Simulation summary

Formula  System  Functional  Remark  Result
initially clean Rh(100) after adsorption of 3.5 I atoms per nm²  removal of one surface atom as RhI3(g), 1.15 nm^2 surface supercell  RPBE//r2SCAN+rVV10  not checked against measurements; an upper bound; r2SCAN+rVV10's magnetism here may be an artefact  removal energy of the most easily removed site found, with surface species providing any ligands 6.96 eV
uncovered β-Ga$_2$O$_3$ (010) surface  ordered monolayer of the sulfonic acid C6H6O3S (R-SO3H → RSO3* + H*, R = phenyl, H* on a surface anion), 1.46 molecules/nm², 1 per cell  rev-vdW-DF2  this kind of calculation missed its lab check  z$_{max}$(molecules) − z$_{max}$(uncoated surface), excluding H atoms 4.1 angstrom
a single Ge adatom on bare tetragonal W2N(001), of the β-Mo2N type  -  r2SCAN+rVV10  not checked against measurements; the slab's magnetism may be an artefact; the surface is metastable, as it has a lower form  atomic adsorption energy with respect to the isolated atom (negative means binding) -5.623 eV
hydroxylated monoclinic HfO2(001), with 7.6 bridging OH per nm²  reaction O-H* + BCl3 → O-BCl2* + HCl (first ligand exchange), 1.06 nm² cell  r2SCAN+rVV10  -  calculated HOMO–LUMO gap of the thin slab before reaction (including surface states) 4.80 eV; calculated energy gap of the reacted thin slab including surface states once any gaseous product has left 4.40 eV
Si•(Si₂Ge) dangling bond near the SiO$_2$/Si$_{0.5}$Ge$_{0.5}$(001) interface with the Si$_{0.5}$Ge$_{0.5}$ held to the Si in-plane lattice  0.8 Å into the Si0.5Ge0.5 from interface 2, total charge 0, reaction: Si-H + H2O → Si-OH + H2  r2SCAN+rVV10 + transition-state theory with a kT/h prefactor  one path at one site in one model; not checked against measurements  order of magnitude, log10(k/s⁻¹), of the forward rate with zero-point vibrational energy correction at 125 °C -0.5; order of magnitude, log10(k/s⁻¹), of the forward rate with zero-point vibrational energy correction at 400 °C 5.2; log10 of the ZPE-corrected reverse rate constant in s⁻¹ at 125 °C -4.2; log10 of the ZPE-corrected reverse rate constant in s⁻¹ at 400 °C 3.0
β-Si$_3$N$_4$(0001) (6.0 NH$_2$/nm², 6.0 NH/nm²)  N atom (in C2CoNO3; bonded to O and Co) of the adsorbed product of the step Co(CO)3(NO) → Co(CO)2(NO)* + CO, adsorption density 0.67 nm⁻²  r2SCAN ΔSCF on r2SCAN+rVV10 geometries  its lab check passed, but had no case like this; the product may have lower forms  initial-state term of ΔE$_B$(N 1s) relative to the substrate line 5.07 eV
Al(111) (clean surface)  ordered monolayer of the phosphonic acid C2H7O3P (R-PO(OH)2 → RPO3H* + ½ H2, R = ethyl)  optB88-vdW on rev-vdW-DF2 geometries  this kind of calculation missed its lab check  surface density that minimises the energy per adsorbed molecule (3.63, 4.15 and 4.84 compared) 3.63 molecules/nm²
S substituted for the threefold-coordinated N of a dangling bond backed by three Ga, near the interface of SiO$_2$ with the polar faces of GaN  1.1 Å into the GaN from its (000-1) nitrogen-face interface with SiO$_2$ (interface 2)  HSE06  one site in one model; one charge is only metastable; the carrier is trapped on other atoms nearby; this method missed its lab check  energy of the +2/+1 transition level relative to the valence-band edge of GaN -0.37 eV